1. β-Ga₂O₃ (space group C2/m), Fe–Li defect pair (Fe_Ga–Li_Ga), charge 0, spin 5/2, on the Ga site with 4 O at a mean 1.84 Å and the Ga site with 6 O at a mean 2.00 Å, about C1 symmetry, nucleus: Ga with 6 O at 1.93 to 2.07 Å, 4.68 Å from the atom with the most spin: PBEsol on HSE06 geometries (remark: not a gapped ground state in this method; the isotropic part lacks core polarization) isotropic ⁶⁹Ga hyperfine coupling a -14.2 MHz, axial ⁶⁹Ga hyperfine coupling b (A∥ = a + 2b) -0.20 MHz